First-principles data

Ca₆SiCO₂ in Fm3̄m by DFT-PBEsol -> formation energy -1.2 eV/atom
TiSiO₄ in I4₁md by vdW-DF2 (remark: doubtful: it includes the strain energy of another functional's geometry) -> formation energy -2.9 eV/atom
NaCoOTe in R3m by DFT-PBEsol -> formation energy -0.6 eV/atom
ScIn₂Ga₃N₆ in Cm by PET-OMat-S (machine-learned potential) -> formation energy -0.5 eV/atom
Cs2AgInBr2Cl4 in I4/mmm by DFT-PBEsol -> formation energy -1.4 eV/atom
Pt4GeSi3 in Pm by DFT-r2SCAN (remark: doubtful: it includes the strain energy of another functional's geometry) -> formation energy -0.6 eV/atom
NaBa3N in P63/mmc by rev-vdW-DF2 (remark: doubtful: it includes the strain energy of another functional's geometry) -> formation energy -0.4 eV/atom
InAl2N3 in Pm by DFT (LDA) (remark: doubtful: it includes the strain energy of another functional's geometry) -> formation energy -1.2 eV/atom